{"formula": "GaInAu2Se4", "sg": "I-4", "xc": "r2SCAN", "ρ [g/cc]": 7.123, "nearest-neighbor distance averaged over all atoms [Å]": 2.504, "cell length a [Å]": 5.983, "c-axis lattice parameter [Å]": 11.65, "average nearest-neighbor distance at the 4-coordinate Au site [Å]": 2.610}
{"formula": "Mg3Ba3Sb2AsH3", "sg": "R3", "xc": "HISS", "conduction-band effective mass [mₑ]": 0.35}